Simulation summary

Q: What does r²SCAN give for the praseodymium platinum antimonide PrPtSb (P-6m2, #187)?
A: The decomposition energy ΔEd (compound minus competing phases) is 26 meV/atom and the density of states at the Fermi energy is 0.43 per eV per atom.

Q: What does r²SCAN give for MgMn4N5 (P1)?
A: The mass density is 4.70 g/cm3, the decomposition energy ΔEd (compound minus competing phases) is 179 meV/atom, the atomization energy per atom is 4.37 eV per atom and the density of states at the Fermi energy is 0.28 per eV per atom.